Relaxed structures from a DFT study of Mn on In's site at the In core of the 90° Shockley partial in InP (F-43m)

They can include metastable forms and reference structures, such as a clean host or a free molecule. Learned potentials proposed many of the starting structures, and made any amorphous part.

The defect in the dipole's cell (In287MnP288, net moment 4 μB), relaxed in r2SCAN:
576
Lattice="20.4103 -20.5032 0.021 22.9027 20.5032 -0.0398 0 0 16.707" pbc="T T T"
P 11.418 -10.668 0.02
In 28.283 -9.831 0.003
P 21.138 -7.262 0.003
P 28.304 -7.272 0.005
In 8.952 -6.368 0.011
In 23.548 -6.4 0.002
In 30.702 -6.436 0.026
P 30.782 -3.867 0.01
P 37.694 -3.931 -0.001
P 8.856 -3.812 0.006
P 23.694 -3.838 -0.002
In 18.926 -2.984 0.001
In 26.101 -2.961 -0.008
P 19.339 -0.447 0.008
In 8.184 0.422 -0.002
P 36.879 2.936 -0.008
P 22.064 2.989 -0.006
P 14.988 3.105 -0.005
In 17.361 3.9 0
In 24.482 3.864 -0.011
P 17.436 6.443 0.009
P 24.596 6.419 -0.005
P 31.884 6.36 0.038
In 19.825 7.28 -0.002
In 27.017 7.264 0
In 34.308 7.252 -0.009
P 12.646 9.789 -0.011
P 19.84 9.832 0.004
P 27.053 9.826 -0.007
In 15.038 10.622 0.034
In 22.234 10.692 -0.01
In 29.472 10.683 0.006
P 29.442 13.246 -0.018
P 22.183 13.25 -0.016
In 17.39 14.023 -0.003
In 24.587 14.104 -0.024
In 19.639 17.493 -0.033
P 3.534 -0.442 0.052
In 31.866 3.781 0.112
P 15.006 13.173 0.089
In 14.536 0.591 0.188
In 33.185 -3.09 0.289
P 33.934 -0.617 0.901
In 12.024 0.671 1.397
P 36.007 -0.63 1.742
P 12.743 -3.7 1.941
In 12.671 -6.284 2.035
P 30.05 -0.499 2.006
In 25.382 0.446 1.992
In 40.853 0.449 2.038
In 6.788 3.881 2.045
In 13.73 3.938 2.047
In 23.227 17.511 2.047
P 22.849 20.059 2.045
P 17.628 -17.506 2.087
In 20.04 -16.647 2.092
P 19.915 -14.094 2.091
P 27.097 -14.071 2.071
In 15.031 -13.265 2.096
In 22.324 -13.241 2.09
P 15.037 -10.685 2.092
P 22.288 -10.684 2.088
P 29.451 -10.698 2.083
In 31.856 -9.908 2.095
In 10.217 -9.765 2.113
In 17.466 -9.824 2.094
In 24.69 -9.825 2.091
P 31.844 -7.366 2.094
P 17.518 -7.257 2.099
P 24.722 -7.268 2.087
P 10.234 -7.178 2.097
In 19.946 -6.405 2.093
In 27.122 -6.426 2.087
P 27.227 -3.865 2.077
P 5.223 -3.817 2.099
P 20.098 -3.844 2.098
In 36.514 -3.144 2.102
In 22.523 -2.968 2.082
In 29.623 -3.042 2.095
In 7.649 -2.928 2.131
In 15.274 -2.928 2.063
P 15.854 -0.435 2.141
P 22.94 -0.427 2.061
In 4.778 0.439 2.112
In 18.239 0.428 2.124
P 4.41 2.982 2.068
P 11.371 3.046 2.071
P 18.492 2.982 2.089
P 25.706 2.993 2.064
In 35.545 3.721 2.079
In 28.16 3.824 2.073
In 20.886 3.851 2.087
P 35.508 6.318 2.067
P 20.999 6.409 2.088
P 28.242 6.392 2.082
P 13.828 6.473 2.09
In 30.676 7.239 2.131
In 9.096 7.252 2.079
In 16.229 7.256 2.097
In 23.399 7.278 2.085
P 16.242 9.804 2.117
P 23.435 9.838 2.082
P 30.707 9.821 2.094
In 18.631 10.658 2.094
In 25.845 10.696 2.08
P 18.585 13.213 2.095
P 25.812 13.259 2.069
In 20.97 14.084 2.075
In 28.228 14.124 2.072
P 20.84 16.642 2.057
In 34.224 -6.545 2.224
P 7.241 -0.385 2.215
P 33.034 2.884 2.25
P 34.166 -4.004 2.41
In 32.353 0.415 2.65
P 12.168 -0.373 3.84
In 28.829 0.427 4.038
In 37.087 0.427 3.99
In 11.614 -2.869 4.096
P 26.444 -0.44 4.13
P 39.568 -0.438 4.054
In 1.147 0.437 4.148
P 14.893 2.988 4.124
P 36.851 2.971 4.147
P 7.987 3.179 4.146
In 39.292 3.84 4.128
Mn 10.299 3.913 4.083
P 10.255 6.349 4.128
P 24.444 16.65 4.139
In 19.639 17.525 4.132
P 21.238 -17.517 4.177
In 23.64 -16.657 4.177
P 16.278 -14.104 4.178
P 23.512 -14.105 4.177
In 25.913 -13.258 4.17
In 18.7 -13.247 4.177
P 11.422 -10.68 4.193
P 18.678 -10.687 4.177
P 25.859 -10.703 4.175
In 28.259 -9.879 4.171
In 13.835 -9.766 4.171
In 21.094 -9.832 4.176
P 21.141 -7.273 4.175
P 28.249 -7.335 4.176
P 13.862 -7.18 4.15
In 30.661 -6.597 4.188
In 16.314 -6.365 4.184
In 23.547 -6.405 4.173
In 9.029 -6.255 4.189
P 30.641 -4.071 4.167
P 37.705 -3.906 4.204
P 16.431 -3.803 4.19
P 23.687 -3.847 4.168
P 9.059 -3.65 4.188
In 3.945 -2.991 4.179
In 18.898 -2.966 4.18
In 26.092 -2.987 4.163
P 3.557 -0.447 4.166
P 19.348 -0.433 4.237
In 14.623 0.432 4.192
In 21.78 0.437 4.178
P 29.356 2.947 4.183
P 22.081 2.987 4.167
In 17.289 3.829 4.166
In 24.498 3.856 4.156
P 17.399 6.388 4.183
P 24.613 6.419 4.165
P 31.879 6.351 4.242
In 19.794 7.246 4.174
In 34.31 7.236 4.162
In 12.6 7.262 4.171
In 27.032 7.279 4.166
P 12.636 9.811 4.177
P 19.826 9.804 4.178
P 27.078 9.849 4.164
In 15.04 10.603 4.212
In 22.22 10.676 4.17
In 29.5 10.729 4.173
P 22.176 13.235 4.163
P 29.506 13.311 4.156
In 17.391 14.039 4.188
In 24.578 14.094 4.155
In 8.269 0.687 4.314
In 31.849 3.772 4.332
P 15.025 13.147 4.265
In 32.927 -3.127 4.489
P 32.252 -0.636 5.128
In 10.985 0.71 5.797
P 30.174 -0.632 5.95
P 36.123 -0.503 6.135
In 40.825 0.435 6.143
P 11.383 3.166 6.131
In 29.584 -3.128 6.24
In 25.354 0.46 6.246
P 4.404 2.99 6.248
In 20.88 3.84 6.25
In 6.785 3.888 6.242
In 13.802 3.866 6.239
In 28.126 3.855 6.245
P 13.829 6.423 6.239
In 9.096 7.253 6.183
P 25.808 13.247 6.242
In 20.973 14.094 6.247
In 28.223 14.11 6.239
P 20.838 16.654 6.224
In 23.227 17.523 6.224
P 22.858 20.074 6.186
P 17.606 -17.516 6.259
In 20.026 -16.66 6.262
P 19.905 -14.103 6.268
P 27.096 -14.066 6.272
In 22.316 -13.251 6.266
In 15.073 -13.221 6.267
P 15.054 -10.654 6.255
P 22.28 -10.693 6.267
P 29.452 -10.695 6.261
In 31.851 -9.884 6.286
In 10.218 -9.77 6.281
In 17.482 -9.814 6.263
In 24.681 -9.833 6.258
P 17.531 -7.255 6.257
P 24.708 -7.278 6.264
P 31.844 -7.34 6.3
P 10.232 -7.182 6.277
In 27.111 -6.453 6.266
In 19.956 -6.404 6.262
In 12.671 -6.299 6.26
P 27.191 -3.898 6.263
P 5.214 -3.835 6.26
P 20.106 -3.849 6.256
P 12.739 -3.711 6.26
In 36.507 -3.051 6.275
In 22.529 -2.977 6.258
In 7.635 -2.939 6.255
In 15.247 -2.907 6.297
P 7.08 -0.424 6.293
P 22.947 -0.438 6.262
In 4.675 0.443 6.263
In 18.091 0.436 6.301
P 18.473 2.978 6.256
P 25.687 3.004 6.254
In 35.639 3.844 6.277
P 20.996 6.401 6.259
P 28.232 6.415 6.262
P 35.558 6.405 6.253
In 16.22 7.246 6.273
In 23.399 7.267 6.252
In 30.663 7.265 6.306
P 16.241 9.796 6.298
P 23.435 9.829 6.255
P 30.701 9.839 6.269
In 18.632 10.647 6.266
In 25.845 10.685 6.252
P 18.595 13.2 6.266
In 34.235 -6.534 6.367
P 15.617 -0.366 6.397
P 33.219 2.94 6.431
P 34.191 -3.988 6.486
In 33.844 0.463 6.821
P 10.549 -0.443 8.059
In 29.126 0.435 8.192
In 37.362 0.404 8.167
In 25.904 -13.204 8.339
P 25.875 -10.654 8.349
In 28.282 -9.828 8.341
P 13.894 -7.227 8.325
In 16.336 -6.393 8.348
P 16.483 -3.839 8.342
In 18.929 -2.983 8.35
In 26.101 -2.961 8.344
In 11.281 -2.918 8.258
P 39.75 -0.453 8.275
P 19.347 -0.447 8.336
P 26.639 -0.432 8.261
In 1.136 0.43 8.336
In 21.755 0.442 8.326
P 36.88 2.937 8.344
P 7.94 3.006 8.331
P 22.067 2.99 8.342
P 29.39 2.977 8.311
P 15 3.11 8.341
In 10.31 3.914 8.288
In 24.484 3.865 8.34
In 39.295 3.854 8.321
P 24.597 6.421 8.347
P 10.249 6.458 8.307
In 12.653 7.25 8.328
In 34.307 7.251 8.345
P 12.647 9.794 8.341
P 27.054 9.828 8.347
In 22.237 10.695 8.344
P 29.443 13.249 8.337
P 22.187 13.254 8.337
In 17.392 14.024 8.349
In 24.591 14.108 8.331
P 24.462 16.666 8.312
In 19.641 17.493 8.32
P 21.228 -17.521 8.35
In 23.626 -16.656 8.353
P 16.281 -14.09 8.359
P 23.517 -14.098 8.353
In 18.704 -13.238 8.358
P 11.418 -10.668 8.375
P 18.677 -10.677 8.357
In 13.844 -9.798 8.35
In 21.093 -9.824 8.355
P 21.138 -7.263 8.357
P 28.304 -7.27 8.355
In 8.955 -6.37 8.369
In 23.548 -6.4 8.354
In 30.702 -6.435 8.377
P 30.782 -3.866 8.363
P 37.695 -3.929 8.352
P 8.859 -3.812 8.368
P 23.695 -3.838 8.35
In 3.971 -2.977 8.357
P 3.575 -0.433 8.385
In 8.18 0.45 8.415
In 17.374 3.904 8.353
P 17.439 6.447 8.359
P 31.883 6.36 8.391
In 19.829 7.283 8.35
In 27.018 7.266 8.353
P 19.842 9.835 8.357
In 15.04 10.625 8.386
In 29.473 10.685 8.359
P 15.007 13.176 8.442
In 31.866 3.781 8.466
In 33.185 -3.089 8.642
In 14.543 0.6 8.551
P 33.934 -0.616 9.255
In 12.058 0.609 9.823
P 36.007 -0.628 10.094
P 12.757 -3.719 10.283
In 25.382 0.446 10.344
P 17.629 -17.506 10.438
In 20.041 -16.647 10.442
P 19.916 -14.094 10.443
P 27.082 -14.051 10.422
In 15.032 -13.265 10.45
In 22.324 -13.241 10.441
P 15.037 -10.685 10.445
P 22.288 -10.684 10.441
P 29.447 -10.673 10.435
In 31.859 -9.9 10.443
In 17.466 -9.823 10.447
In 24.688 -9.823 10.441
P 31.845 -7.36 10.448
P 24.721 -7.266 10.441
In 19.945 -6.403 10.446
In 27.122 -6.425 10.439
In 12.675 -6.298 10.383
P 27.227 -3.865 10.431
P 20.097 -3.842 10.45
In 22.523 -2.967 10.434
In 29.622 -3.041 10.448
In 15.284 -2.926 10.412
P 30.049 -0.498 10.36
P 22.939 -0.426 10.409
In 40.859 0.449 10.383
P 4.392 2.981 10.422
P 11.425 3.044 10.38
P 18.506 2.985 10.439
P 25.705 2.993 10.416
In 35.546 3.72 10.432
In 28.16 3.824 10.426
In 6.753 3.909 10.391
In 13.788 3.946 10.407
In 20.898 3.855 10.438
P 35.509 6.318 10.421
P 21.004 6.412 10.44
P 28.242 6.392 10.435
P 13.839 6.479 10.438
In 9.066 7.289 10.387
In 16.243 7.263 10.449
In 23.403 7.28 10.438
P 23.437 9.84 10.435
P 30.706 9.821 10.448
In 18.635 10.662 10.447
In 25.847 10.698 10.434
P 18.587 13.216 10.447
P 25.813 13.26 10.424
In 20.972 14.087 10.428
In 28.229 14.126 10.429
P 20.841 16.644 10.409
In 23.229 17.513 10.399
P 22.858 20.061 10.381
In 10.216 -9.764 10.468
P 17.518 -7.256 10.451
P 10.234 -7.177 10.455
P 5.225 -3.817 10.457
In 36.515 -3.142 10.455
In 7.648 -2.916 10.493
P 15.903 -0.439 10.469
In 4.781 0.438 10.479
In 18.276 0.429 10.46
In 30.676 7.239 10.484
P 16.245 9.81 10.47
In 34.225 -6.541 10.577
P 7.23 -0.38 10.604
P 33.034 2.884 10.603
P 34.167 -4.001 10.763
In 32.352 0.415 11.004
P 12.323 -0.421 12.202
In 37.091 0.427 12.342
In 11.645 -2.883 12.442
P 39.573 -0.436 12.402
In 28.826 0.427 12.393
P 21.228 -17.518 12.531
In 23.628 -16.656 12.535
P 16.278 -14.103 12.532
P 23.507 -14.104 12.532
In 18.701 -13.246 12.53
In 25.903 -13.247 12.529
P 11.422 -10.68 12.547
P 18.678 -10.686 12.53
P 25.853 -10.696 12.53
In 28.251 -9.871 12.529
In 13.836 -9.767 12.525
In 21.094 -9.831 12.53
P 21.14 -7.271 12.529
P 28.248 -7.329 12.531
P 13.862 -7.182 12.505
In 30.661 -6.595 12.543
In 16.314 -6.365 12.536
In 23.546 -6.404 12.527
In 9.031 -6.237 12.545
P 30.641 -4.07 12.521
P 16.433 -3.801 12.543
P 23.685 -3.846 12.522
P 9.068 -3.631 12.549
In 3.939 -2.991 12.535
In 18.9 -2.964 12.533
In 26.091 -2.987 12.517
P 3.535 -0.449 12.516
P 26.44 -0.439 12.485
In 1.133 0.436 12.498
In 14.717 0.406 12.547
In 21.788 0.438 12.531
P 29.355 2.947 12.537
P 14.923 2.975 12.479
P 22.084 2.989 12.522
P 36.853 2.971 12.5
P 7.874 3.11 12.495
In 17.311 3.833 12.52
In 39.293 3.84 12.481
In 10.264 3.947 12.476
In 24.501 3.857 12.51
P 17.407 6.391 12.537
P 24.615 6.42 12.519
P 10.254 6.487 12.478
In 19.8 7.249 12.528
In 34.31 7.236 12.516
In 12.653 7.287 12.528
In 27.033 7.28 12.52
P 12.64 9.828 12.531
P 19.827 9.806 12.531
P 27.08 9.85 12.517
In 22.221 10.676 12.524
In 29.502 10.732 12.527
P 22.175 13.234 12.516
P 29.511 13.313 12.51
In 17.394 14.043 12.542
In 24.576 14.092 12.509
P 24.438 16.648 12.492
In 19.64 17.526 12.485
P 37.706 -3.903 12.557
P 19.358 -0.432 12.589
P 31.879 6.351 12.596
In 15.049 10.612 12.567
P 15.027 13.153 12.619
In 8.363 0.595 12.724
In 31.849 3.772 12.686
In 32.927 -3.126 12.843
P 32.252 -0.635 13.481
In 10.846 0.6 13.987
P 30.173 -0.632 14.303
P 36.126 -0.501 14.488
In 40.82 0.434 14.498
P 11.428 3.041 14.534
P 22.851 20.073 14.541
P 17.602 -17.517 14.614
In 20.022 -16.66 14.619
P 19.904 -14.103 14.623
P 27.083 -14.063 14.629
In 22.315 -13.251 14.623
In 15.074 -13.22 14.621
P 15.053 -10.652 14.611
P 22.278 -10.692 14.622
P 29.449 -10.681 14.618
In 31.853 -9.88 14.646
In 10.218 -9.767 14.633
In 17.481 -9.813 14.617
In 24.679 -9.832 14.619
P 17.529 -7.253 14.612
P 24.707 -7.277 14.619
P 10.233 -7.181 14.629
In 27.11 -6.453 14.624
In 19.954 -6.402 14.617
In 12.672 -6.298 14.617
P 27.19 -3.897 14.617
P 5.203 -3.847 14.612
P 20.103 -3.846 14.612
P 12.742 -3.715 14.623
In 29.583 -3.128 14.594
In 36.507 -3.051 14.629
In 22.527 -2.976 14.614
In 7.614 -2.921 14.612
P 6.986 -0.436 14.646
P 22.942 -0.436 14.623
In 4.622 0.43 14.636
In 25.351 0.459 14.603
P 4.383 2.985 14.607
P 18.478 2.979 14.616
P 25.686 3.004 14.61
In 20.884 3.84 14.606
In 35.64 3.844 14.631
In 6.758 3.892 14.612
In 13.82 3.855 14.583
In 28.126 3.854 14.599
P 13.832 6.412 14.598
P 20.997 6.401 14.614
P 28.232 6.414 14.616
P 35.558 6.405 14.606
In 16.225 7.243 14.627
In 9.07 7.274 14.588
In 23.4 7.266 14.606
P 23.433 9.826 14.609
P 30.702 9.839 14.622
In 18.631 10.645 14.62
In 25.843 10.681 14.605
P 18.593 13.198 14.62
P 25.803 13.241 14.595
In 20.971 14.092 14.601
In 28.217 14.103 14.591
P 20.834 16.653 14.577
In 23.222 17.522 14.577
P 31.844 -7.338 14.655
In 34.236 -6.532 14.723
In 15.249 -2.912 14.653
In 18.117 0.434 14.663
In 30.663 7.265 14.66
P 16.24 9.794 14.653
P 34.191 -3.987 14.839
P 15.657 -0.378 14.769
P 33.22 2.94 14.784
In 33.845 0.463 15.174
P 10.563 -0.439 16.352
In 29.126 0.435 16.546
In 37.362 0.403 16.523
In 11.274 -2.895 16.613
P 39.749 -0.453 16.632
P 26.639 -0.432 16.616
P 21.224 -17.52 16.709
In 23.624 -16.656 16.715
P 16.281 -14.09 16.714
P 23.516 -14.098 16.711
In 18.703 -13.237 16.713
In 25.906 -13.209 16.712
P 18.676 -10.676 16.711
P 25.876 -10.658 16.707
In 13.843 -9.794 16.707
In 21.092 -9.823 16.71
P 13.891 -7.222 16.686
In 16.334 -6.393 16.705
P 16.48 -3.839 16.703
In 3.964 -2.98 16.706
In 1.109 0.43 16.704
In 21.749 0.441 16.692
P 7.941 2.987 16.669
P 29.39 2.977 16.665
In 10.314 3.89 16.656
In 39.294 3.854 16.677
P 10.25 6.439 16.666
In 12.65 7.244 16.687
P 24.455 16.661 16.665
